We ran HSE06 hybrid DFT on a vacant O site (VO) in K<sub>2</sub>CdO<sub>2</sub> (Pbcn) (remark: further charges may be stable) and found that its (2+/+) charge transition level above the VBM is 1.05 eV, its (2+/+) charge transition level below the CBM is 1.68 eV, its (+/0) charge transition level above the VBM is 1.71 eV and its donor ionization energy (+/0) is 1.02 eV.